First-principles data

LiCd<sub>2</sub>InTe<sub>4</sub> [#121]
functional: N12
reciprocal of the direction-averaged inverse hole effective mass: 0.335 m_0
modulus of rigidity (Hill average): 13.05 GPa
VRH Young's modulus: 34.31 GPa
C<sub>11</sub>: 41.21 GPa
C<sub>12</sub>: 24.67 GPa
C<sub>13</sub>: 25.85 GPa

Na<sub>6</sub>AgAuO<sub>2</sub> [#187]
functional: GGA-PBEsol
remark: doubtful
reciprocal of the direction-averaged inverse hole effective mass: 1.940 m_0

Cs<sub>3</sub>RbCu<sub>2</sub>P<sub>2</sub> [#6]
functional: r²SCAN
reciprocal of the direction-averaged inverse hole effective mass: 1.030 m_0
max. Γ phonon freq. (computed cell): 340.3 cm^-1

calcium metaniobate [#12]
functional: r²SCAN
remark: doubtful
reciprocal of the direction-averaged inverse hole effective mass: 1.507 m_0

Mg2CdTe2Se [Cmc21]
functional: GGA-PBEsol
reciprocal of the direction-averaged inverse hole effective mass: 0.369 m_0
modulus of rigidity (Hill average): 12.50 GPa
VRH Young's modulus: 34.03 GPa
max. Γ phonon freq. (computed cell): 271.5 cm^-1
excess enthalpy over a mechanical mixture of Cmc21 Mg<sub>2</sub>CdTe<sub>3</sub> and Cmc21 Mg<sub>2</sub>CdSe<sub>3</sub>: 15.80 meV per atom
Hill-averaged Poisson ratio: 0.361

BaHfSb<sub>2</sub>O<sub>8</sub> [#164]
functional: WC
reciprocal of the direction-averaged inverse hole effective mass: 2.316 m_0

Hg<sub>6</sub>Se<sub>5</sub>S [#5]
functional: DFT-LDA
reciprocal of the direction-averaged inverse hole effective mass: 0.864 m_0
excess enthalpy over a mechanical mixture of P3221 HgSe and P3221 HgS: 2.431 meV per atom

Li<sub>2</sub>HgSiTe<sub>4</sub> [#121]
functional: MN15-L
remark: doubtful
reciprocal of the direction-averaged inverse hole effective mass: 1.092 m_0

Cd<sub>3</sub>HgSeTe<sub>3</sub> [#160]
functional: r²SCAN+D3(BJ)
reciprocal of the direction-averaged inverse hole effective mass: 0.137 m_0

Tl<sub>2</sub>SnHg<sub>2</sub>Te<sub>4</sub> [#12]
functional: r²SCAN
reciprocal of the direction-averaged inverse hole effective mass: 0.334 m_0

SbOCl<sub>2</sub>Br [#12]
functional: vdW-DF-C09
remark: doubtful
reciprocal of the direction-averaged inverse hole effective mass: 1.628 m_0

Zn2SiGePAs3 [P1]
functional: PBEsol+SOC
reciprocal of the direction-averaged inverse hole effective mass: 0.143 m_0